DFT results

## BiLiO2 (#14), (100) face
r²SCAN+rVV10 results
surface energy: 0.2 J/m2

## BaO6RbWY (#216), (110) face
r²SCAN results
surface energy: 1.2 J/m2

## Al5Gd3O12 (#230), (100) face
r²SCAN results
surface energy: 1.7 J/m2

## FeGa2MnRu2 (#164), (10-10) face
r²SCAN results
surface energy: 2.1 J/m2

## FeGdO6PbTi (#4), (001) face
r²SCAN results
surface energy: 0.7 J/m2

## CoGeNiSbZr2 (#11), (10-1) face
r²SCAN results
surface energy: 1.6 J/m2

## NbW3 (#71), (015) face
r²SCAN results
surface energy: 3.7 J/m2

## AsClO (#19), (103) face
r²SCAN+D4 results
surface energy: 0.1 J/m2

## AlNb3Ti2 (#164), (0001) face
r²SCAN results
surface energy: 2.2 J/m2

## Ba2HgO4 (I4/mmm), (211) surface
r²SCAN results
surface energy: 0.7 J/m2

## BHO2 (#1), (110) face
r²SCAN results
surface energy: 0.4 J/m2

## Be2ClF7 (#9), (010) face
r²SCAN+rVV10 results
surface energy: 0.5 J/m2